| compound | symmetry | case | method | substitution energy [eV] |
|---|---|---|---|---|
| Ag$_{3}$In$_{2}$BiO$_{6}$ | C2/m, no. 12 | Al substituting for In, substituted fraction x = 1/6 | PET-MAD-S 1.6 (machine-learned potential) | -3.17 |